Relaxed structures from a DFT study of Cl on O's site in MgZnO2 (Pmc21)

They can include metastable forms and reference structures, such as a clean host or a free molecule. Learned potentials proposed many of the starting structures, and made any amorphous part.

A periodic cell (ClMg16O31Zn16, charge +1), relaxed in r2SCAN with forces of up to 0.12 eV/Å left:
64
Lattice="-6.5291 5.614 5.1527 -6.5291 5.614 -5.1527 -6.5291 -5.614 5.1527" pbc="T T T"
Mg -6.528 4.311 -2.755
Mg -9.786 4.66 -2.57
O -8.181 3.707 -1.995
O -4.877 3.707 -1.992
O -9.826 6.531 -1.977
Mg -9.774 0.942 -0.006
Mg -3.287 0.942 -0.006
Mg -6.531 0.961 -0.011
Zn -8.145 3.746 -0.002
Zn -4.914 3.745 -0.003
Zn -11.429 3.797 -0.009
Mg -13.059 6.568 0.006
Mg -9.793 6.583 -0.008
Zn -11.372 9.339 -0.019
O -11.424 1.871 0.52
O -13.058 10.306 0.49
O -8.162 1.858 0.581
O -4.9 1.857 0.581
O -13.059 4.703 0.624
O -9.779 4.71 0.585
O -11.43 7.472 0.595
O -6.53 4.633 0.701
Zn -14.976 2.038 2.439
Zn -11.144 2.037 2.44
Mg -6.529 -0.944 2.548
Mg -9.764 4.691 2.55
Mg -9.802 -0.954 2.582
Zn -8.123 1.853 2.557
Zn -4.938 1.853 2.557
Mg -13.059 4.665 2.587
Zn -14.71 7.429 2.576
Zn -11.408 7.428 2.575
Mg -6.529 4.569 2.672
O -8.155 -1.817 3.17
O -4.903 -1.817 3.17
O -9.764 0.917 3.175
O -6.53 0.905 3.192
O -8.196 3.722 3.165
O -4.862 3.722 3.165
O -14.721 3.803 3.155
O -11.398 3.802 3.155
O -16.327 6.518 3.198
O -13.059 6.532 3.177
O -9.79 6.519 3.198
Cl -13.063 0.93 3.275
Mg -6.531 -4.648 5.064
Zn -8.16 -1.817 5.144
Mg -9.796 0.969 5.144
Zn -8.215 3.725 5.135
Zn -14.696 3.752 5.151
Zn -11.422 3.752 5.152
O -8.166 -3.742 5.672
O -9.81 -0.904 5.737
O -8.159 1.858 5.747
O -13.059 4.7 5.729
Mg -13.06 0.952 5.769
O -14.743 1.901 5.798
O -11.377 1.899 5.797
O -16.324 4.706 5.772
O -9.794 4.705 5.771
Mg -9.825 -0.922 7.701
Zn -14.767 1.935 7.792
Zn -11.351 1.935 7.793
O -13.059 0.917 8.178

A periodic cell (ClMg16O31Zn16, charge +1), relaxed in r2SCAN:
64
Lattice="-6.5291 5.614 5.1527 -6.5291 5.614 -5.1527 -6.5291 -5.614 5.1527" pbc="T T T"
Mg -6.531 4.652 -2.565
O -8.171 3.752 -1.989
O -4.894 3.752 -2.007
O -9.785 6.529 -1.974
Zn -11.424 4.138 -0.154
Mg -9.521 0.771 -0.148
Mg -6.481 0.989 0
Mg -3.305 0.988 -0.001
Zn -8.172 3.737 -0.011
Zn -4.894 3.742 -0.027
Mg -9.769 6.625 -0.012
Zn -11.424 9.353 0.009
Cl -11.423 1.918 0.635
O -8.128 1.857 0.588
O -4.893 1.885 0.615
O -6.531 4.656 0.588
O -13.081 4.755 0.605
O -9.765 4.754 0.604
O -11.422 7.465 0.582
O -13.081 10.259 0.613
Mg -6.552 -0.937 2.539
Mg -3.236 -0.937 2.54
Mg -6.52 4.597 2.536
Mg -9.786 -0.963 2.589
Zn -14.677 1.86 2.578
Zn -8.168 1.86 2.578
Zn -4.893 1.861 2.594
Mg -13.055 4.677 2.581
Mg -9.79 4.676 2.58
Zn -14.662 7.499 2.562
Zn -11.422 7.483 2.565
Zn -11.422 1.868 3.039
O -4.894 -1.843 3.091
O -14.676 3.749 3.15
O -8.169 3.75 3.149
O -16.31 6.494 3.094
O -8.145 -1.862 3.163
O -13.079 0.895 3.246
O -9.764 0.894 3.246
O -6.53 0.915 3.179
O -4.894 3.744 3.181
O -11.422 3.795 3.203
O -13.055 6.54 3.19
O -9.79 6.54 3.189
Mg -6.795 -4.844 5.006
Zn -8.145 -1.876 5.141
Mg -6.548 1.011 5.141
Zn -14.652 3.714 5.131
Zn -8.195 3.714 5.131
Mg -13.082 0.914 5.224
Mg -9.764 0.914 5.224
Zn -11.423 3.798 5.204
O -8.189 -3.756 5.741
O -9.787 -0.958 5.741
O -14.678 1.869 5.748
O -11.423 1.867 5.693
O -8.167 1.869 5.748
O -13.072 4.731 5.736
O -9.774 4.732 5.736
O -16.296 4.645 5.766
Mg -9.797 -1.018 7.689
Zn -14.712 1.885 7.715
Zn -11.422 1.86 7.708
O -13.064 0.88 8.248

A periodic cell (ClMg16O31Zn16, charge -1), relaxed in r2SCAN with forces of up to 0.25 eV/Å left:
64
Lattice="-6.5291 5.614 5.1527 -6.5291 5.614 -5.1527 -6.5291 -5.614 5.1527" pbc="T T T"
Mg -6.53 4.646 -2.569
Mg -9.764 4.665 -2.592
O -8.163 3.739 -1.984
O -4.896 3.743 -2.009
O -9.787 6.515 -1.96
Zn -11.424 4.11 -0.161
Mg -9.533 0.776 -0.15
Mg -6.493 0.968 0.005
Mg -3.3 0.967 0.004
Zn -8.159 3.738 -0.001
Zn -4.895 3.739 -0.024
Mg -9.781 6.603 -0.003
Zn -11.425 9.341 0.011
O -8.132 1.851 0.586
O -4.896 1.87 0.603
O -6.526 4.647 0.612
O -13.082 4.735 0.617
O -9.765 4.735 0.618
O -11.426 7.456 0.588
O -13.082 10.257 0.611
Cl -11.426 1.885 0.693
Mg -9.791 -0.969 2.583
Mg -6.558 -0.948 2.56
Zn -14.677 1.841 2.582
Zn -8.174 1.842 2.583
Zn -4.896 1.838 2.59
Mg -6.521 4.58 2.555
Mg -13.057 4.662 2.591
Mg -9.793 4.661 2.592
Zn -14.668 7.483 2.571
Zn -11.426 7.468 2.575
O -4.897 -1.841 3.093
O -14.677 3.729 3.15
O -16.321 6.479 3.089
O -8.159 -1.875 3.168
O -6.534 0.902 3.191
Zn -11.425 1.857 3.151
O -8.173 3.73 3.151
O -4.896 3.721 3.181
O -11.426 3.791 3.222
O -13.059 6.523 3.199
O -9.793 6.523 3.198
O -13.096 0.871 3.27
O -9.754 0.87 3.269
Mg -6.789 -4.84 5.003
Mg -6.543 0.988 5.149
Zn -14.659 3.705 5.134
Zn -8.194 3.705 5.135
Zn -8.158 -1.879 5.15
Mg -13.095 0.898 5.243
Mg -9.756 0.896 5.243
Zn -11.427 3.823 5.235
O -8.19 -3.765 5.738
O -11.425 1.858 5.657
O -9.792 -0.969 5.764
O -14.693 1.857 5.755
O -8.16 1.857 5.754
O -16.299 4.646 5.763
O -13.086 4.725 5.761
O -9.767 4.724 5.763
Mg -9.799 -1.034 7.708
Zn -14.714 1.869 7.724
Zn -11.426 1.863 7.683
O -13.06 0.865 8.241

A periodic cell (ClMg40O79Zn40, charge +1), relaxed in r2SCAN:
160
Lattice="13.0582 0 0 6.5291 5.614 -10.3053 6.5291 11.228 5.1527" pbc="T T T"
Mg 6.529 4.311 -7.863
Zn 8.479 7.665 -7.849
Zn 17.638 7.664 -7.849
Mg 13.057 10.281 -7.761
Mg 9.797 4.647 -7.73
Mg 13.058 4.647 -7.726
Mg 16.318 4.648 -7.733
Zn 11.479 7.491 -7.729
Zn 14.638 7.493 -7.733
Mg 9.82 10.331 -7.712
Mg 16.293 10.332 -7.711
Mg 19.585 10.289 -7.721
O 14.681 9.376 -7.15
O 9.844 6.527 -7.116
O 13.06 6.515 -7.114
O 16.272 6.528 -7.117
O 11.432 9.376 -7.15
O 17.925 9.419 -7.128
O 21.245 9.419 -7.128
O 13.058 12.143 -7.145
O 19.586 12.15 -7.114
O 16.306 12.185 -7.124
O 22.866 12.185 -7.126
Cl 6.53 6.555 -7.026
Zn 11.423 3.745 -5.158
Zn 14.695 3.747 -5.16
Mg 13.058 12.18 -5.169
Mg 22.854 12.195 -5.152
Zn 14.717 14.955 -5.204
Zn 24.455 14.954 -5.205
Zn 4.899 3.735 -5.143
Zn 8.155 3.733 -5.14
Mg 9.802 6.568 -5.139
Mg 13.058 6.564 -5.146
Mg 16.313 6.57 -5.14
Zn 8.164 9.361 -5.128
Zn 11.428 9.358 -5.147
Zn 14.679 9.359 -5.147
Zn 17.944 9.362 -5.128
Mg 16.319 12.196 -5.15
Mg 19.587 12.188 -5.143
Zn 17.957 14.97 -5.142
Zn 21.213 14.97 -5.143
O 9.784 4.696 -4.554
O 13.059 4.693 -4.557
O 16.331 4.698 -4.553
O 11.431 7.476 -4.562
O 14.684 7.477 -4.563
O 9.8 10.32 -4.555
O 13.055 10.314 -4.552
O 16.31 10.321 -4.554
O 19.584 10.306 -4.55
O 11.435 13.093 -4.565
O 14.68 13.094 -4.563
O 17.953 13.089 -4.559
O 21.221 13.089 -4.559
O 13.057 15.9 -4.606
O 16.312 15.922 -4.552
O 22.86 15.921 -4.554
O 6.527 4.626 -4.454
Mg 6.528 6.563 -4.533
O 8.213 7.502 -4.49
O 17.902 7.502 -4.49
O 19.586 15.926 -4.545
Zn 4.894 1.843 -2.588
Zn 8.171 1.843 -2.586
Zn 11.433 1.868 -2.587
Zn 14.693 1.868 -2.587
Mg 9.797 4.645 -2.583
Mg 16.319 4.646 -2.582
Mg 13.058 4.655 -2.592
Zn 11.444 7.481 -2.575
Zn 14.672 7.482 -2.576
Mg 9.798 10.267 -2.579
Mg 13.058 10.261 -2.58
Mg 16.317 10.268 -2.578
Mg 19.587 10.277 -2.572
Zn 11.398 13.034 -2.576
Zn 14.725 13.033 -2.573
Zn 17.965 13.096 -2.567
Zn 21.219 13.095 -2.567
Mg 6.528 4.545 -2.489
Zn 8.26 7.519 -2.493
Zn 17.858 7.519 -2.494
O 6.53 6.513 -2.137
O 4.862 3.716 -1.961
O 8.195 3.716 -1.961
O 11.431 3.749 -2.003
O 14.685 3.749 -2.003
O 13.058 6.519 -1.965
O 8.161 9.385 -1.971
O 11.426 9.359 -1.989
O 14.69 9.359 -1.988
O 17.955 9.385 -1.972
O 9.778 12.125 -1.966
O 13.06 12.136 -1.977
O 16.346 12.126 -1.966
O 19.591 12.142 -1.973
O 11.396 14.926 -1.984
O 14.718 14.926 -1.981
O 17.954 14.978 -1.991
O 21.221 14.978 -1.993
O 9.829 6.505 -1.947
O 16.287 6.506 -1.948
Mg 6.53 6.564 -0.097
Mg 3.281 0.935 -0.041
Mg 6.529 0.949 -0.006
Mg 9.779 0.934 -0.042
Mg 13.059 0.953 -0.002
Zn 4.873 3.735 0.02
Zn 8.18 3.736 0.02
Zn 11.428 3.774 -0.031
Zn 14.683 3.773 -0.031
Mg 9.81 6.563 0.018
Mg 13.058 6.572 0.006
Mg 16.307 6.563 0.017
Zn 8.16 9.371 0.019
Zn 11.433 9.355 0.003
Zn 14.689 9.354 0.003
Zn 17.962 9.37 0.019
Mg 9.791 12.178 0.003
Mg 13.06 12.172 -0.001
Mg 16.33 12.177 0.004
Mg 19.59 12.19 -0.001
O 8.147 7.46 0.537
O 17.97 7.459 0.535
O 4.893 1.849 0.592
O 8.166 1.85 0.589
O 1.654 1.869 0.554
O 11.405 1.87 0.554
O 3.252 4.693 0.627
O 6.526 4.707 0.557
O 9.801 4.693 0.628
O 13.055 4.692 0.612
O 11.431 7.475 0.602
O 14.686 7.474 0.601
O 9.8 10.303 0.596
O 13.06 10.304 0.606
O 16.321 10.303 0.596
O 19.589 10.319 0.609
O 11.428 13.077 0.582
O 14.693 13.075 0.583
O 17.956 13.092 0.583
O 21.223 13.094 0.582
Zn 4.914 7.485 2.533
Zn 8.144 7.487 2.536
Zn 11.431 7.496 2.59
Zn 14.682 7.496 2.589
Mg 6.53 10.283 2.578
Mg 9.801 10.26 2.558
Mg 13.058 10.269 2.577
Mg 16.316 10.259 2.558
O 8.163 9.362 3.129
O 17.955 9.361 3.127
O 11.427 9.374 3.176
O 14.688 9.373 3.175
O 9.788 12.128 3.156
O 13.06 12.143 3.179
O 16.334 12.128 3.155
O 19.591 12.151 3.187

A periodic cell (ClMg16O31Zn16, charge +1), relaxed in HSE06 with forces of up to 0.11 eV/Å left:
64
Lattice="-6.5291 5.614 5.1527 -6.5291 5.614 -5.1527 -6.5291 -5.614 5.1527" pbc="T T T"
Mg -6.53 4.33 -2.746
Mg -9.785 4.664 -2.574
O -8.178 3.705 -1.997
O -4.882 3.705 -1.997
O -9.826 6.539 -1.984
Mg -9.772 0.94 -0.008
Mg -3.288 0.939 -0.009
Mg -6.53 0.956 -0.011
Zn -8.145 3.742 -0.002
Zn -4.914 3.742 -0.003
Zn -11.428 3.798 -0.013
Mg -13.06 6.57 0.004
Mg -9.791 6.582 -0.009
Zn -11.375 9.334 -0.02
O -11.419 1.876 0.524
O -13.059 10.298 0.495
O -8.16 1.856 0.585
O -4.899 1.857 0.585
O -13.059 4.701 0.618
O -9.778 4.707 0.585
O -11.43 7.471 0.597
O -6.53 4.635 0.698
Zn -14.977 2.04 2.437
Zn -11.141 2.04 2.437
Mg -9.804 -0.95 2.578
Mg -6.53 -0.945 2.55
Zn -8.12 1.856 2.559
Zn -4.941 1.855 2.559
Mg -13.059 4.662 2.584
Mg -9.761 4.695 2.551
Zn -14.708 7.43 2.575
Zn -11.41 7.429 2.575
Mg -6.53 4.571 2.668
O -8.16 -1.817 3.172
O -4.899 -1.817 3.171
O -9.763 0.925 3.168
O -6.53 0.908 3.187
O -8.194 3.723 3.167
O -4.866 3.723 3.167
O -14.725 3.799 3.154
O -11.394 3.798 3.154
O -16.328 6.525 3.194
O -13.059 6.532 3.173
O -9.79 6.524 3.193
Cl -13.057 0.919 3.279
Mg -6.53 -4.649 5.076
Zn -8.161 -1.816 5.14
Mg -9.798 0.968 5.144
Zn -8.214 3.72 5.133
Zn -14.695 3.747 5.152
Zn -11.423 3.747 5.152
O -8.17 -3.738 5.677
O -9.811 -0.907 5.738
O -8.16 1.857 5.75
O -13.059 4.694 5.73
Mg -13.059 0.954 5.773
O -14.738 1.897 5.807
O -11.379 1.897 5.807
O -16.325 4.7 5.765
O -9.793 4.7 5.765
Mg -9.827 -0.919 7.704
Zn -14.766 1.938 7.794
Zn -11.353 1.938 7.794
O -13.059 0.921 8.185

A periodic cell (ClMg16O31Zn16, net moment 1 μB), relaxed in HSE06:
64
Lattice="-6.5291 5.614 5.1527 -6.5291 5.614 -5.1527 -6.5291 -5.614 5.1527" pbc="T T T"
Mg -6.53 4.327 -2.749
Mg -9.785 4.664 -2.573
O -8.178 3.707 -1.997
O -4.882 3.707 -1.997
O -9.825 6.534 -1.978
Mg -9.772 0.939 -0.01
Mg -3.288 0.939 -0.011
Mg -6.53 0.954 -0.01
Zn -8.147 3.743 -0.002
Zn -4.913 3.743 -0.002
Zn -11.427 3.799 -0.012
Mg -13.059 6.571 0.005
Mg -9.791 6.582 -0.006
Zn -11.376 9.339 -0.02
O -11.42 1.874 0.517
O -13.059 10.306 0.497
O -8.16 1.855 0.583
O -4.9 1.855 0.583
O -13.059 4.705 0.619
O -9.777 4.711 0.588
O -11.429 7.473 0.593
O -6.53 4.636 0.698
Zn -14.983 2.041 2.431
Zn -11.136 2.041 2.431
Mg -9.804 -0.95 2.579
Mg -6.53 -0.945 2.554
Zn -8.122 1.852 2.559
Zn -4.938 1.852 2.559
Mg -13.059 4.663 2.583
Mg -9.763 4.693 2.552
Zn -14.705 7.43 2.574
Zn -11.414 7.43 2.573
Mg -6.53 4.568 2.666
O -8.161 -1.818 3.169
O -4.899 -1.818 3.169
O -9.765 0.92 3.174
O -6.53 0.905 3.19
O -8.194 3.721 3.165
O -4.865 3.721 3.165
O -14.722 3.798 3.154
O -11.396 3.797 3.154
O -16.324 6.522 3.194
O -13.059 6.527 3.177
O -9.794 6.522 3.194
Cl -13.059 0.922 3.284
Mg -6.53 -4.649 5.064
Zn -8.162 -1.815 5.14
Mg -9.798 0.968 5.147
Zn -8.212 3.725 5.133
Zn -14.694 3.751 5.153
Zn -11.424 3.751 5.153
O -8.169 -3.74 5.669
O -9.812 -0.903 5.74
O -8.16 1.859 5.746
O -13.059 4.696 5.737
Mg -13.059 0.954 5.782
O -14.738 1.898 5.805
O -11.38 1.898 5.805
O -16.324 4.704 5.769
O -9.794 4.704 5.769
Mg -9.826 -0.921 7.705
Zn -14.767 1.935 7.795
Zn -11.351 1.935 7.795
O -13.059 0.915 8.177

A periodic cell (ClMg16O31Zn16, charge +1), relaxed in DD-RSH-CAM with forces of up to 0.10 eV/Å left:
64
Lattice="-6.5291 5.614 5.1527 -6.5291 5.614 -5.1527 -6.5291 -5.614 5.1527" pbc="T T T"
Mg -6.53 4.334 -2.742
Mg -9.784 4.676 -2.575
O -8.176 3.705 -2.008
O -4.884 3.705 -2.008
O -9.827 6.547 -1.981
Mg -9.769 0.929 -0.01
Mg -6.529 0.943 -0.011
Mg -3.292 0.929 -0.011
Zn -8.146 3.742 -0.005
Zn -4.914 3.742 -0.006
Zn -11.428 3.802 -0.018
Mg -13.06 6.564 0.004
Mg -9.788 6.574 -0.007
Zn -11.376 9.333 -0.026
O -11.411 1.877 0.516
O -13.06 10.288 0.507
O -8.159 1.851 0.58
O -4.901 1.852 0.58
O -13.059 4.702 0.622
O -9.777 4.705 0.593
O -11.428 7.466 0.591
O -6.53 4.639 0.701
Zn -14.979 2.043 2.433
Zn -11.138 2.043 2.433
Mg -9.805 -0.939 2.577
Mg -6.53 -0.938 2.557
Zn -8.118 1.855 2.559
Zn -4.942 1.854 2.559
Mg -13.059 4.668 2.584
Mg -9.757 4.706 2.555
Zn -14.708 7.426 2.573
Zn -11.41 7.425 2.573
Mg -6.53 4.585 2.663
O -14.73 3.803 3.145
O -11.388 3.803 3.145
O -8.164 -1.814 3.165
O -4.896 -1.814 3.165
O -9.762 0.932 3.172
O -6.53 0.91 3.191
O -8.189 3.728 3.159
O -4.871 3.728 3.158
O -16.328 6.529 3.199
O -13.059 6.531 3.178
O -9.791 6.528 3.198
Cl -13.057 0.923 3.28
Mg -6.53 -4.659 5.091
Zn -8.161 -1.812 5.135
Mg -9.801 0.959 5.146
Zn -8.213 3.719 5.127
Zn -14.694 3.746 5.152
Zn -11.424 3.746 5.152
O -8.178 -3.737 5.669
O -9.812 -0.909 5.746
O -8.162 1.852 5.743
O -13.059 4.689 5.741
Mg -13.058 0.951 5.782
O -14.735 1.89 5.812
O -11.382 1.891 5.812
O -16.326 4.696 5.768
O -9.792 4.696 5.768
Mg -9.831 -0.907 7.708
Zn -14.763 1.936 7.797
Zn -11.356 1.936 7.797
O -13.059 0.924 8.199

A periodic cell (ClMg16O31Zn16, net moment 1 μB), relaxed in DD-RSH-CAM:
64
Lattice="-6.5291 5.614 5.1527 -6.5291 5.614 -5.1527 -6.5291 -5.614 5.1527" pbc="T T T"
Mg -6.53 4.331 -2.744
Mg -9.784 4.675 -2.574
O -8.177 3.708 -2.007
O -4.883 3.708 -2.007
O -9.826 6.541 -1.977
Mg -9.768 0.928 -0.013
Mg -6.53 0.941 -0.011
Mg -3.291 0.928 -0.013
Zn -8.147 3.741 -0.003
Zn -4.913 3.741 -0.003
Zn -11.427 3.803 -0.018
Mg -13.059 6.565 0.003
Mg -9.788 6.574 -0.005
Zn -11.377 9.336 -0.025
O -11.412 1.875 0.51
O -13.059 10.295 0.509
O -8.159 1.849 0.579
O -4.901 1.849 0.579
O -13.059 4.706 0.623
O -9.776 4.709 0.595
O -11.427 7.467 0.588
O -6.53 4.64 0.701
Zn -14.985 2.044 2.427
Zn -11.133 2.044 2.427
Mg -9.805 -0.938 2.578
Mg -6.53 -0.939 2.559
Zn -8.12 1.852 2.56
Zn -4.94 1.852 2.56
Mg -13.059 4.669 2.582
Mg -9.759 4.704 2.555
Zn -14.704 7.426 2.572
Zn -11.414 7.426 2.572
Mg -6.53 4.583 2.661
O -14.728 3.803 3.146
O -11.391 3.803 3.146
O -8.165 -1.814 3.163
O -4.895 -1.814 3.163
O -9.763 0.928 3.176
O -6.53 0.907 3.192
O -8.189 3.728 3.158
O -4.871 3.728 3.158
O -16.324 6.525 3.198
O -13.059 6.527 3.181
O -9.794 6.525 3.198
Cl -13.059 0.926 3.285
Mg -6.53 -4.66 5.081
Zn -8.162 -1.811 5.135
Mg -9.801 0.96 5.147
Zn -8.212 3.722 5.128
Zn -14.694 3.749 5.153
Zn -11.424 3.749 5.153
O -8.177 -3.739 5.663
O -9.813 -0.906 5.748
O -8.162 1.853 5.74
O -13.059 4.691 5.746
Mg -13.059 0.95 5.791
O -14.736 1.891 5.811
O -11.382 1.891 5.811
O -16.325 4.7 5.771
O -9.793 4.7 5.771
Mg -9.83 -0.909 7.708
Zn -14.765 1.933 7.799
Zn -11.354 1.933 7.799
O -13.059 0.921 8.192
